## Ta5Zr [Cmmm]
GGA-PBEsol results
electronic density of states near the Fermi level (within about 0.2 eV): 1.506 states/eV per atom
Voigt–Reuss–Hill shear modulus: 52.23 GPa
Young's modulus (Voigt–Reuss–Hill average): 142.8 GPa
Hill-averaged Poisson ratio: 0.367
longitudinal sound speed in the polycrystalline material: 4.057 km s⁻¹
aggregate shear-wave velocity V_S: 1.861 km s⁻¹

## Rb2InBiIBr5 [P1]
GGA-PBEsol results
directionally averaged hole effective mass (harmonic mean): 0.184 m₀
Voigt–Reuss–Hill shear modulus: 4.60 GPa
Young's modulus (Voigt–Reuss–Hill average): 12.49 GPa
Hill-averaged Poisson ratio: 0.356
longitudinal sound speed in the polycrystalline material: 2.203 km s⁻¹

## In₃AlP₂Sb₂ [Cmm2, orthorhombic]
GGA-PBEsol results
remark: without LO-TO splitting
highest phonon wavenumber at q = 0 (without LO–TO splitting): 365 cm^-1

## Zr3STe5 [P3m1]
BEEF-vdW results
E_form: -0.99 eV atom⁻¹

## Lu3Zr [Pm-3m]
GGA-PBEsol results
computed energy band gap: 0.00 eV

## AuCuF6 [R-3], +1.5% shear strain between [0001] and [11-20]
DFT-LDA results
remark: doubtful: it relaxed to a cell whose proportions differ from the given one's by over 8%
lowest zone-center optical phonon frequency (negative if imaginary): 118.4 cm^-1

## vanadium diboride (VB₂) [R3̄m, rhombohedral], +1.6% [0001] uniaxial strain, lateral dimensions fixed
HSE results
remark: without LO-TO splitting
highest phonon wavenumber at q = 0 (without LO–TO splitting): 994 cm^-1

## Be₅Se₂Te₃ [I4̄m2, tetragonal]
sX-LDA results
computed minimum direct band gap: 2.277 eV
directionally averaged hole effective mass (harmonic mean): 0.330 m₀